DD-PBE0 on HSE06 geometries run on rutile titanium dioxide [#136], substitutional Pt on the Ti site, charge -1, spin 1/2, about D2h symmetry, nucleus: Ti with 6 O at 1.91 to 2.01 Å, 2.95 Å from the atom with the most spin, mean of 2 alike (remark: hardly checked against measurements for such a metal; the orbital term is left out, and may be large) finished: axial ⁴⁷Ti hyperfine coupling b (A∥ = a + 2b) = -0.45 MHz